Calculated properties

| compound | space group | case | functional | result |
|---|---|---|---|---|
| Zn5CdS3Se3 | Cm, No. 8 | -1.5% isotropic strain within the (001) plane | SevenNet-0 (machine-learned potential) | energy relative to the unstrained cell 2.800 meV/atom; mean in-plane stress, positive in tension -1.317 GPa |
| ordered W0.5Mo0.5O3 | Fm-3m, No. 225 | +2.4% biaxial strain parallel to (001), zero out-of-plane strain | r2SCAN | energy relative to the unstrained cell 27.83 meV/atom; mean in-plane stress, positive in tension 13.35 GPa |
| NbTa5C6 | P-3m1, No. 164 | - | r2SCAN | density of states within about 0.4 eV of the Fermi level 0.313 states/eV per atom |
| ordered Ta0.4Nb0.6C | P-6m2, No. 187 | - | PET-OMat-S (machine-learned potential) | bulk modulus 271 GPa |